Simulation summary

We ran transition-state theory on optB88-vdW//r2SCAN+rVV10 (no better than guessing on published processes) on the initial uptake of tetrakis(ethylmethylamido)hafnium with no inhibitor on bare Cu(111) versus 4H-SiC(0001), with one OH on each top Si atom (precursor pressure at the surface 10 Pa) (remark: r2SCAN+rVV10 missed its lab check on sticking probabilities; first steps on ideal surfaces, not a film's selectivity; this approach missed its lab check on selectivity; uptake on Cu(111) may be too high) and found that its log10 of the uptake rate on Cu(111) over that on hydroxylated SiC at 150 °C is 0.0, its log10 of the uptake rate on Cu(111) over that on hydroxylated SiC at 250 °C is 0.0 and its log10 of the uptake rate on Cu(111) over that on hydroxylated SiC at 350 °C is 0.1.